LAK on r2SCAN geometries predicts that an In atom (bonded to 5 O at 2.06 to 2.19 Å) in InGaZnO4 (amorphous, low density, 4.75 g/cm³) (quenched structure 4, no defects) (remark: such values missed their lab check, which had only other elements; a learned potential made the glass) has a C_Q (e²qQ/h) of ¹¹⁵In of 276 MHz.